DFT results

formula & system & method & remark & thermodynamic energy threshold E_thr at 0 K [eV] \\
\hline
the gas-phase dissociative ionization e⁻ + InBr3(C2H4) → InBr3 + C2H4⁺ + 2 e⁻ & - & CCSD(T)//ωB97X-D3(BJ) & not checked against measurements & 10.97 \\
electron-impact fragmentation of AsCl2(SH) gas into the cation AsCl(SH)⁺ and the atomic anion Cl⁻ & - & PBE0-D3(BJ)//ωB97X-D3(BJ) & not checked against measurements & 7.61 \\
gas-phase dissociative electron attachment e⁻ + SiH3CH2SiH2Me → SiH3CHSiH2CH3 + H⁻ & parent molecule: 1,3-disilabutane & r²SCAN-D4//ωB97X-D3(BJ) & not checked against measurements & 3.30 \\
electron-impact cracking of InBr3(C2H4) gas to InBr3⁺ + C2H4 + 2e⁻ & - & ωB97M-V//ωB97X-D3(BJ) & not checked against measurements & 10.71 \\
gas-phase dissociative electron attachment e⁻ + ZnH(NMe2) → ZnH + NMe2⁻ & - & PBE0-D3(BJ)//ωB97X-D3(BJ) & not checked against measurements & 2.40 \\
electron-attachment-induced cleavage of vapor-phase HfHCl3 into neutral HfHCl2 and the atomic chlorine anion & - & B2GP-PLYP-D3(BJ)//ωB97X-D3(BJ) & not checked against measurements & 1.92 \\
gas-phase ion-pair formation e⁻ + Ru(chd) → Ru⁻ + chd⁺ + e⁻ & chd: 1,3-cyclohexadiene & CCSD(T)//ωB97X-D3(BJ) & not checked against measurements; some of this molecule's thresholds have a large triples correction; an atom's spin-orbit lowering may be too small & 9.72 \\
the gas-phase dissociative ionization e⁻ + SiH2F2 → SiH2F⁺ + F + 2 e⁻ & - & B2GP-PLYP-D3(BJ)//ωB97X-D3(BJ) & not checked against measurements & 14.79 \\
gas-phase dissociative ionization e⁻ + SiMe3(OiPr) → SiMe2(OiPr) + CH3⁺ + 2 e⁻ & - & B2GP-PLYP-D3(BJ)//ωB97X-D3(BJ) & not checked against measurements & 13.66 \\
electron-induced ion-pair dissociation of gaseous CoBr(CO)2 into CO⁺ and CoBr(CO)⁻ & - & PBE0-D3(BJ)//ωB97X-D3(BJ) & not checked against measurements & 13.30 \\
the gas-phase dissociative ionization e⁻ + MoOCl(NEtMe) → MoCl(NEtMe)⁺ (rearranged) + O + 2 e⁻ & - & B2GP-PLYP-D3(BJ)//ωB97X-D3(BJ) & not checked against measurements; a ground state's spin is unsure & 13.47 \\
electron-attachment-induced cleavage of vapor-phase SiHClBrI into neutral SiHClBr and the atomic iodine anion & - & B2GP-PLYP-D3(BJ)//ωB97X-D3(BJ) & not checked against measurements & 0.17 \\
gas-phase DEA pathway from Si(NH2)2 to the fragment anion NH2⁻ and its neutral counterpart Si(NH2) & - & B2GP-PLYP-D3(BJ)//ωB97X-D3(BJ) & not checked against measurements & 3.58 \\
dissociative electron capture by Ru(NH3) in the gas phase to form Ru⁻ and NH3 & - & ωB97M-V//ωB97X-D3(BJ) & not checked against measurements; a ground state's spin is unsure; an atom's spin-orbit lowering may be too small & -0.54 \\
(CH3)2CHNC(CH3)2⁺ formation from gas-phase NiPr2 (e⁻ + NiPr2 → (CH3)2CHNC(CH3)2⁺ + H + 2e⁻) & parent molecule: diisopropylaminyl radical & r²SCAN-D4//ωB97X-D3(BJ) & not checked against measurements & 9.16 \\
the gas-phase dissociative electron attachment e⁻ + PCl2(OiPr) → PCl(OiPr)⁻ + Cl & - & PBE0-D3(BJ)//ωB97X-D3(BJ) & not checked against measurements & 2.58 \\